Simulation summary

According to DFT-r2SCAN, Ba₃Ni₂P₄ [C2/m] has a main component Vzz of the EFG tensor at Ni of 3.89 ×10²¹ V/m², an asymmetry parameter of the electric field gradient at Ni of 0.44, an absolute value of eQV_zz/h at the nickel nucleus of 15.2 MHz and a highest pure quadrupole resonance frequency of nickel of 7.86 MHz.